Task: estimate the rev-vdW-DF2 result for ScGe2SbS5 (No. 156).
Answer: average volume per atom 21.4 Å³ per atom

Task: estimate the DFT (PBEsol) result for ordered Ge0.5Si0.5O2 (No. 82).
Answer: average volume per atom 15.4 Å³ per atom

Task: estimate the PBE+D3(BJ) result for Nb2W2Se7Te (No. 8) (+3% biaxial strain parallel to (100)).
Answer: average volume per atom 22.1 Å³ per atom

Task: estimate the r2SCAN meta-GGA result for Pb2ZrTiO6 (R3m).
Answer: average volume per atom 13.5 Å³ per atom

Q: What does DFT (PBEsol) give for 3R-CaGe2?
A: The average volume per atom is 23.5 Å³ per atom.

Q: What does DFT-LDA give for TaVF (No. 8)?
A: The average volume per atom is 12.9 Å³ per atom.

Task: estimate the DFT (PBEsol) result for InLiO (No. 123).
Answer: average volume per atom 13.2 Å³ per atom

Q: What does MACE-MPA-0+D3(BJ) (machine-learned potential) give for Sc2InGaO6 (No. 164) (-1.6% biaxial strain parallel to (0001))?
A: The average volume per atom is 12.1 Å³ per atom.